First-principles data

[PET-OMAD-S (machine-learned potential)] CuPd₂Sn in P4/mmm, no. 123: bulk modulus B_0 = 154 GPa
[DFT-PBEsol] ordered ScGa₀.₅Al₀.₅ in Fm3̄m, no. 225: bulk modulus B_0 = 82 GPa
[DFT-PBEsol] CdHg₂Se₃TeZn in Cm, no. 8: bulk modulus B_0 = 49 GPa
[hybrid DFT (HSE06)] NaO₄Se in P1̄, no. 2: bulk modulus B_0 = 28 GPa
[PET-MAD-S 1.6 (machine-learned potential)] C₄GeSi₃Sn₂ in P3m1, no. 156: bulk modulus B_0 = 142 GPa
[hybrid DFT (HSE06)] La3Mg2Ga in P-3m1: bulk modulus B_0 = 40 GPa
[MACE-MPA-0 (machine-learned potential)] VGeS4 in I41md: bulk modulus B_0 = 66 GPa
[PET-OMat-S (machine-learned potential)] CdIn₄SSb₄ in R3m, no. 160: bulk modulus B_0 = 39 GPa
[PET-OMAD-S (machine-learned potential)] Ga₃La₂Pt in Imm2, no. 44: bulk modulus B_0 = 79 GPa
[SevenNet-l3i5 (machine-learned potential)] InLi₂Ru in F4̄3m, no. 216: bulk modulus B_0 = 84 GPa
[DFT-PBEsol] CaMg₄Si₂Sn₂Sr in Amm2, no. 38: bulk modulus B_0 = 48 GPa
[DFT-PBEsol] BiF₆Rh in R3̄, no. 148: bulk modulus B_0 = 22 GPa
[DFT-PBEsol] Pb5S2Se3 in Immm: bulk modulus B_0 = 56 GPa
[DFT-PBEsol] CoH₆Sc in R3̄m, no. 166: bulk modulus B_0 = 100 GPa
[DFT-PBEsol] Ba₃CaGe₄Zn₄ in C2/m, no. 12: bulk modulus B_0 = 48 GPa
[hybrid DFT (HSE06)] Ag₄P₂Sr in R3̄m, no. 166: bulk modulus B_0 = 68 GPa
[DFT-PBEsol] BaMgAl3 in I-4m2: bulk modulus B_0 = 49 GPa
[DFT-PBEsol] Ag₃AuSe₂ in R32, no. 155: bulk modulus B_0 = 70 GPa
[PBE0] GaInO₈P₂ in C2, no. 5: bulk modulus B_0 = 14 GPa
[PBEsol+D3] Te2As2Se in R-3m: bulk modulus B_0 = 54 GPa
[hybrid DFT (HSE06)] AlN₃Zr₄ in Pm3̄m, no. 221: bulk modulus B_0 = 187 GPa
[BEEF-vdW] CoIn₂Sc₃ in P4/mmm, no. 123: bulk modulus B_0 = 73 GPa
[DFT-PBEsol] Ca₂PdZn₃ in R3̄m, no. 166: bulk modulus B_0 = 68 GPa
[HSE12] KOsF6 in R-3m: bulk modulus B_0 = 15 GPa